Simulation summary

Q: What does mTASK give for a two-dimensional crystal of zirconium monochloride [P3̄m1] (3-layer)?
A: The DOS near E_F (about ±0.2 eV) is 0.506 states/eV per atom.

Task: estimate the DFT-r2SCAN result for the (010) surface of CaAu3Sn3 [P21/m] (7.0 Å film).
Answer: DOS near E_F (about ±0.2 eV) 0.272 states/eV per atom

Q: What does DFT-HSE06 give for the Mn₂AuC(112̄0) surface [R3̄m] (slab thickness = 7.2 Å)?
A: The DOS near E_F (about ±0.2 eV) is 0.301 states/eV per atom, the spin polarisation of the electronic states near the Fermi level is -1.73 % and the largest local spin magnetic moment μ_spin is 3.465 Bohr magnetons.

Q: What does DFT-r2SCAN give for the (110) surface of SrAg2Al2 [P4/nmm] (8.8 Å film)?
A: The DOS near E_F (about ±0.2 eV) is 0.501 states/eV per atom.

Q: What does DFT-PBEsol give for the Pt₂ZnSi₂(110) surface [C2/m] (slab thickness = 12.4 Å)?
A: The DOS near E_F (about ±0.2 eV) is 0.260 states/eV per atom.

Task: estimate the DFT-HSE06 result for Sc6FeSe2 [P-62m].
Answer: DOS near E_F (about ±0.2 eV) 0.702 states/eV per atom

Task: estimate the DFT-PBEsol result for a (100)-oriented slab of CaPtAl (roughly 7 Å in thickness, outermost Al sites occupied by Si).
Answer: DOS near E_F (about ±0.2 eV) 0.389 states/eV per atom

Q: What does TM give for the WPd₃(100) surface [I4/mmm] (slab thickness = 5.8 Å)?
A: The DOS near E_F (about ±0.2 eV) is 1.103 states/eV per atom.

Q: What does HSEsol give for BaScSi [P4/nmm]?
A: The DOS near E_F (about ±0.2 eV) is 0.630 states/eV per atom.

Task: estimate the DFT-r2SCAN result for a (111) film of Y2FeGa6 (about 15 Å thick (on the ordered crystal's own axes), with In for the outermost Ga).
Answer: DOS near E_F (about ±0.2 eV) 0.329 states/eV per atom, spin polarisation of the electronic states near the Fermi level -23.63 % and largest local spin magnetic moment μ_spin 2.603 Bohr magnetons

Task: estimate the DFT-PBEsol result for the Y₃Pt₂Si₃(110) surface [Cmcm] (slab thickness = 7.8 Å).
Answer: DOS near E_F (about ±0.2 eV) 0.709 states/eV per atom

Task: estimate the DFT-PBEsol result for a (0001)-oriented slab of NbCo₃ (roughly 14 Å in thickness, outermost Co sites occupied by Ir).
Answer: DOS near E_F (about ±0.2 eV) 1.012 states/eV per atom